Calculated properties

Compound & System & Method & Shortest La-N distance (center to ligand) [Å] & Longest La-N distance (center to ligand) [Å] & Smallest N-La-N angle [degrees] & Largest N-La-N angle [degrees] \\
\hline
gaseous La(NH2)(NMe2)2⁺ & doublet, cation of: amidobis(dimethylamido)lanthanum & ωB97X-D3(BJ) & 2.211 & 2.586 & 92 & 111 \\